Computed values

According to r2SCAN+U, Na4Ni7(PO4)6 (space group Cm) has an occupation n_3d per Ni atom of 8.2, a Ni 3d-band center vs. VBM (occupied states) of -2.52 eV, an occupation n_3p per P atom of 1.0, a P 3p-band center vs. VBM (occupied states) of -5.63 eV, an occupation n_2p per O atom of 5.1 and an O 2p-band center vs. VBM (occupied states) of -3.41 eV.